First-principles data

When a (001)-oriented CuGa2AsTe2 surface (I-4m2, No. 119) is calculated with r2SCAN+rVV10, the surface energy is 0.54 J/m².